Simulation summary

When the dissociation of adsorbed HCHO into adsorbed HCO and H on Si/Ti-terminated C54 TiSi2(131) (a < b < c setting) is calculated with harmonic transition-state theory on rev-vdW-DF2 (remark: this method missed its lab check on barriers), the log10 k_f(200 °C) in s⁻¹ is 6.0, the log10 k_f(300 °C) in s⁻¹ is 7.2, the log10 k_f(400 °C) in s⁻¹ is 8.1, the log10(k_rev/s⁻¹) at 300 °C, per site at unit coverages is 7.2 and the log10 γ at 300 °C, γ = reaction probability per gas-surface collision is 0.0. When AlI3* → AlI2* + I* on Al/Ni-terminated NiAl(110) with 2.4 acac per nm² (1.64 nm² cell, acac: acetylacetonate) is calculated with harmonic transition-state theory on r2SCAN+rVV10//rev-vdW-DF2 (remark: the same calculation in rev-vdW-DF2 missed its lab check on clean surfaces' barriers; it may split as it lands; the saddle has no imaginary mode on a rigid slab; DFT didn't follow the whole path; may be too fast, as any rise to the separated fragments isn't counted), the log10 k_f(200 °C) in s⁻¹ is 12.0, the log10 k_f(300 °C) in s⁻¹ is 12.1 and the log10 k_f(400 °C) in s⁻¹ is 12.1.